Simulation summary

aluminum niobate (AlNbO₄) in P2/c, (0 0 1) facet, 9.7 Å slab; HSE06; ionisation energy: 7.82 eV
TbH₂O₂Cl (0 1 0) surface in P2₁/m, 3.6 Å slab; HSE03 (remark: not the ground state; doubtful: the cells may differ in a second way, such as a distortion that only some of them made, so their differences needn't come from the stated change); ionisation energy: 7.01 eV
Rb₂ReI₆ (1 1 1) surface in Fm3̄m, 13.0 Å slab; PBEsol (remark: not the ground state); ionisation energy: 5.28 eV
MgSn₂As₂ (112̄0) surface in R3̄m, 4.0 Å slab; rVV10; ionisation energy: 4.64 eV
InSiS₃, 2D slab; r²SCAN; ionisation energy: 6.25 eV
Mg₃S₂Se (0 1 0) surface in Cc, 6.1 Å slab; LAK; ionisation energy: 6.26 eV
Li₂TlAsS₄ (1 0 0) surface in I4̄2m, 13.2 Å slab; r²SCAN; ionisation energy: 6.21 eV
PuCl3 in P63/m, (0001) surface, 10.4 Å film; LDA+U+SOC; ionisation energy: 7.00 eV
CsRbPb₂Bi₂ (0 1 0) surface in Imm2, 14.0 Å slab; N12; ionisation energy: 3.15 eV
MgSeO3 in Pnma, (100) surface, 5.9 Å film; r²SCAN; ionisation energy: 6.91 eV
SrTe₃ (1 0 0) surface in P4̄2₁m, 15.5 Å slab; PBEsol; ionisation energy: 5.01 eV
PtOF₂, Se_F (2-fold site) in a sheet, 1 of 16 replaced; r2SCAN+D3(BJ)-ATM (remark: doubtful); ionisation energy: 7.75 eV
InGaF₆ (112̄0) surface in R3̄, 10.3 Å slab; r2SCAN+D3(BJ)-ATM; ionisation energy: 10.11 eV
RbBeF₃ (0 0 1) surface in P2₁2₁2₁, 12.5 Å slab; SCAN+rVV10; ionisation energy: 7.69 eV
NbS2H in R3m, sheet, 4 layers; r²SCAN (remark: doubtful); ionisation energy: 6.39 eV
Ca₂MnBr₆, Mn_Ca⁰ in a sheet, supercell of 27 atoms; HSE12s; ionisation energy: 7.94 eV
ScBi₄SbTe₉ in Cm, 2D slab, 2-layer-thick film; r2SCAN+rVV10 (remark: doubtful); ionisation energy: 5.56 eV
ilmenite-type magnesium metagermanate (101̄1) surface, 8.2 Å slab; TASK; ionisation energy: 6.00 eV
Sb₂OSSe in C2/m, 2D slab, 2-layer-thick film; HISS+SOC; ionisation energy: 5.81 eV
AgAlO2 in I-42d, (110) surface, 10.5 Å film; HSE06; ionisation energy: 6.78 eV
BeZn2Te3, (100) film, about 8 Å thick ({110} on the underlying cubic axes), with S for the outermost Te; r²SCAN; ionisation energy: 5.64 eV
NbVO₅ (1 0 0) surface in P4/nmm, 6.8 Å slab; r²SCAN; ionisation energy: 8.05 eV
MgPb2Sn2Se5 in Imm2, (100) surface, 8.3 Å film; r²SCAN; ionisation energy: 4.60 eV
boron monoselenide (BSe), V_Se⁰ in a sheet, supercell of 36 atoms; HSEsol; ionisation energy: 4.76 eV